DFT results

* shorted MIM capacitor with a wurtzite Al0.67Sc0.33N(0001) dielectric and Pt(111) electrodes, 8 cation planes thick, ordered alloy with zigzag chains of the rarer cation, fcc Pt strained to fit the film, abrupt single-domain model, with 1/3 N removed and 1/3 O added for each outermost cation at its top interface, polarized toward the top interface: RPBE on r²SCAN+rVV10 geometries (remark: not checked against measurements) out-of-plane electric field in the film (negative if it opposes the polarization) -1.7 MV/cm
* a shorted capacitor of polar (Pca21) Hf0.5Zr0.5O2 (001) between W(110) electrodes, 8 cation planes thick, ordered alloy, bcc W strained to fit the film, single domain, polarization counted from cubic fluorite, with Si in place of all the outermost cations at its top interface, polarized toward the top interface: TASK on r²SCAN+rVV10 geometries (remark: not checked against measurements) out-of-plane electric field in the film (negative if it opposes the polarization) -1.9 MV/cm
* short-circuited Mo(110)/Pca2_1-Hf0.5Zr0.5O2(001)/Mo(110) heterostructure, 8 cation planes thick, ordered alloy, bcc Mo strained to fit the film, abrupt single-domain model, polarization counted from cubic fluorite, with 1/6 O removed for each outermost cation at its top interface, polarized away from the top interface: LDA on r²SCAN+rVV10 geometries (remark: not checked against measurements) out-of-plane electric field in the film (negative if it opposes the polarization) -1.4 MV/cm
* short-circuited Ru(0001)/Pca2_1-Hf0.5Zr0.5O2(111)/Ru(0001) heterostructure, 6-cation-layer ordered-alloy film, hcp Ru coherently strained to it, single domain, abrupt interfaces, cubic fluorite as the polarization reference, 1/4 O added at the top contact per cation of the outermost layer, polarized upward: TASK on r²SCAN+rVV10 geometries (remark: not checked against measurements) out-of-plane electric field in the film (negative if it opposes the polarization) 0.9 MV/cm